DFT results

At the HSE06 (relaxed in HSE06) level, oxygen vacancy (V_O) in amorphous InGaZnO₄ quenched at 3 K/ps (168-atom model no. 5, E_F = E_CBM, chemical potential from ½O₂) (remark: a learned potential made the glass; not checked against measurements) shows an E_f + E_m (lowest formation energy, long-range migration barrier), q = +2 of 3.81 eV.